According to PBE, a neutral Sn antisite on the Si site (next to 1 Si and 3 Sn) in SnSi2 [P3m1] (cell size N_atoms = 24) has a mean outward NN displacement Δr around the defect of 0.158 angstrom and a maximum displacement of a host atom from its unrelaxed position of 0.209 angstrom. At the PBE level, a neutral As antisite on the Mn site in NaMnAs [P4/nmm] (cell size N_atoms = 24) shows a mean outward NN displacement Δr around the defect of 0.234 angstrom and a maximum displacement of a host atom from its unrelaxed position of 0.234 angstrom. According to r2SCAN, a neutral Li antisite on the Si site in Li2SiO3 [Cmc21] (cell size N_atoms = 48) has a mean outward NN displacement Δr around the defect of 0.182 angstrom and a maximum displacement of a host atom from its unrelaxed position of 0.567 angstrom. At the PBEsol level, a neutral Al antisite on the In site in In2GaAl2P5 [Cm] (cell size N_atoms = 30) shows a mean outward NN displacement Δr around the defect of -0.135 angstrom and a maximum displacement of a host atom from its unrelaxed position of 0.150 angstrom.